Simulation summary

compound	symmetry	system	functional	remark	result
ordered Sr₃As₀.₅P₁.₅	#8	-	r2SCAN	doubtful: it relaxed to a cell whose proportions differ from the given one's by over 8%	electron effective mass 0.71 m0
Pb2Cd2S3Te	Cm	+1.6% uniaxial strain along [010], other dimensions held	WC	-	computed smallest valence-to-conduction band gap at the same k-point 1.024 eV
Al₄N₃P	#215	(001) in-plane biaxial strain of +0.75%	PET-MAD-S 1.6 (machine-learned potential)	-	average κL at 300 K 86.47 W/m-K; phonon thermal conductivity perpendicular to the c-axis at 300 K 86.96 W/m-K; κL,c(300 K) 85.48 W/m-K; mean phonon thermal conductivity κph at 300 K, excluding phonon-isotope scattering 86.49 W/m-K
TlZnRhI₆	#149	-	r²SCAN-L	-	cell volume per atom 38 Å³ per atom
chalcopyrite BeSiAs2	I-42d	-	PBEsol	-	ΔEf -0.2 eV atom⁻¹
Ni₂CuSn	#139	(001) in-plane biaxial strain of -2%	PET-MAD-S 1.6 (machine-learned potential)	-	lowest zone-center optical phonon frequency (negative if imaginary) 137.7 cm⁻¹
Ti5Ir	Cmmm	-	HSE06	-	cell volume per atom 16 Å³ per atom
W₁₀AgAu	#12	-	HSE06	-	D(E) averaged from about 0.4 eV below to about 0.4 eV above EF 0.479 states/eV per atom
CdZn3Se3Te	P3m1	+0.75% uniaxial strain along [11-20]	r²SCAN+D4	-	computed smallest valence-to-conduction band gap at the same k-point 0.260 eV
Na2AgAsSe4	I-4	on the lattice of Na2AgAsS4	r2SCAN	doubtful	direction-averaged optical dielectric constant 7.456; direction-averaged n(0) 2.731
FeSbAs	#31	-	MS1	-	computed smallest valence-to-conduction band gap at the same k-point 0.768 eV
YNi₂In	#194	-	PBEsol	-	bulk modulus K 107 GPa
ZrPdAl	P63/mmc	-	EAM (force field)	without LO-TO splitting	maximum zone-center phonon frequency (no LO-TO splitting) 245 cm⁻¹
MoW₃Ir₂Cu₂	#21	-	MACE-MPA-0 (machine-learned potential)	-	Hill-averaged shear modulus GH 104.0 GPa; E_VRH 280.9 GPa; highest phonon frequency at q = 0 for the cell used in the calculation 217.4 cm⁻¹; mixing energy relative to W₂IrCu and Mo₂IrCu in the I4/mmm structure 0.794 meV atom⁻¹; Voigt-Reuss-Hill Poisson ratio ν_VRH 0.351; isotropic aggregate VP 5.229 km s⁻¹
SrHfN₂	#129	in the unit cell of BaHfN₂	HSE06	-	computed band gap 2.7 eV
In₄NAs₂P	#160	-	r2SCAN	without LO-TO splitting	maximum zone-center phonon frequency (no LO-TO splitting) 496 cm⁻¹